Calculated properties

Task: estimate the r2SCAN result for In2NSb (space group P3m1).
Answer: density of states N(E) averaged over approximately E$_{F}$ ± 0.2 eV 0.337 states/eV per atom

Task: estimate the r2SCAN+rVV10 result for H$_{4}$CoO$_{2}$F$_{2}$ (space group C2/m).
Answer: largest local magnetic moment (spin contribution) 2.738 μ_B

Q: What does PBEsol give for Li2HfS2Se (space group C2/m)?
A: The volume is 21 Å3/atom.

Q: What does HSE06 give for NaCdI$_{3}$ (space group R$\bar{3}$) (-2% biaxial strain parallel to (0001))?
A: The lattice parameter a is 7.559 Å, the c-axis lattice parameter is 22.08 Å, the mass per unit volume is 4.705 g/cm^3, the avg. NN distance r$_{NN}$ is 3.011 Å, the minimum distance from Cd to its nearest neighbors is 2.974 Å and the first-shell Cd bond distance (max.) is 3.022 Å.